DFT results

## dried amorphous SiO2 surface with strained, exposed Si and a free OH density of 1.4 nm⁻², N atom (in C9H24N3Zr; bonded to 2 C and Zr; N-C 1.44 to 1.45 Å, N-Zr 2.04 Å) of reacted Zr(NEtMe)4 (split into C9H24N3Zr (on O and Si) and C3H8N (on Si)), adsorbed at an areal density of 0.69/nm²
HSE06 ΔSCF on r2SCAN+rVV10 geometries results
remark: not checked against measurements; one small patch, and a learned potential made the glass; the surface is metastable, as it has a lower form; other products may be lower
N 1s binding energy shift relative to N bonded to 2 C and Zr in gas-phase TEMAZ: 0.27 eV